First-principles data

- cubic perovskite CaH3Rb, Ag atom occupying a Ca lattice site (AgCa), 1 in 8: BLYP net spin moment of the cell 0.999 μB, largest spin moment on one atom 0.231 μB
- CaSn2O4 (space group Imma), As substituting for Sn (2-fold site), 8.33% As: DFT (LDA) net spin moment of the cell 1 μB, largest spin moment on one atom 0.757 μB
- As3H4MnNS6 (space group R3), C atom occupying a N lattice site (CN), 1 in 4: optPBE-vdW net spin moment of the cell 19 μB, largest spin moment on one atom 4.244 μB
- tungstenite (S2W) (space group P63/mmc), Cd atom occupying a W lattice site (CdW), 1 in 8: r2SCAN+D3(BJ) (remark: doubtful: the moment doesn't fit the electron count, so bands are partly filled on this k-mesh) net spin moment of the cell 0.837 μB, largest spin moment on one atom 0.095 μB
- Ba2MnO6U (space group Fm-3m), neutral antisite Mn on the U sublattice (MnU), 40-atom cell: DFT-PBEsol net spin moment of the cell 21 μB, largest spin moment on one atom 3.789 μB
- GeHf2O8Sn (space group Pm), Ta atom occupying a Sn lattice site (TaSn), 1 in 4: DFT-PBEsol (remark: doubtful: the moment doesn't fit the electron count, so bands are partly filled on this k-mesh) net spin moment of the cell 0.509 μB, largest spin moment on one atom 0.090 μB
- Co2NiRb2S4 (space group Fmmm), neutral antisite Ni on the Co sublattice (NiCo), 36-atom cell: r2SCAN+rVV10 net spin moment of the cell 7 μB, largest spin moment on one atom 1.053 μB
- MnFe2Al (space group I4/mmm), Ga substituting for Al, 1 in 8: DFT-r2SCAN (remark: doubtful: the moment doesn't fit the electron count, so bands are partly filled on this k-mesh) net spin moment of the cell 18.83 μB, largest spin moment on one atom 3.359 μB
- HgZnC4N4S4 (space group P1), neutral C-on-N antisite, 28-atom cell: DFT-PBEsol (remark: doubtful: it relaxed to a cell whose proportions differ from the given one's by over 8%) net spin moment of the cell 1 μB, largest spin moment on one atom 0.150 μB
- Cl2Mn2S (space group C2/m), Fe atom occupying a Mn lattice site (FeMn), 1 in 12: TASK net spin moment of the cell 1 μB, largest spin moment on one atom 4.561 μB
- SrNi4O8 (space group R-3m), Sn substituting for Ni (site 1 of 2), 1 in 8: DFT-HSE06 net spin moment of the cell 4 μB, largest spin moment on one atom 0.908 μB
- Ga6N3P2As (space group C222), Hg substituting for Ga (site 2 of 2), 8.33% Hg: r2SCAN+D4 net spin moment of the cell 0.977 μB, largest spin moment on one atom 0.163 μB
- orthorhombic CuGeO3, Se atom occupying a Ge lattice site (SeGe), 12.5% Se: rVV10 (remark: not the ground state) net spin moment of the cell 7.96 μB, largest spin moment on one atom 0.645 μB
- Mg2N3P (space group Cmc21), Mn atom occupying a Mg lattice site (MnMg), 1 in 16: DFT (LDA) net spin moment of the cell 5 μB, largest spin moment on one atom 4.622 μB
- wurtzite CdSe (space group P63mc), Nb substituting for Cd, 25% Nb: GAM (remark: doubtful: the moment doesn't fit the electron count, so bands are partly filled on this k-mesh) net spin moment of the cell 2.831 μB, largest spin moment on one atom 1.981 μB
- AlIn2N3 (space group P3m1), neutral missing N atom (VN) (site 2 of 6), 36-atom cell: DFT-r2SCAN (remark: doubtful: the moment doesn't fit the electron count, so bands are partly filled on this k-mesh) net spin moment of the cell 0.874 μB, largest spin moment on one atom 0.064 μB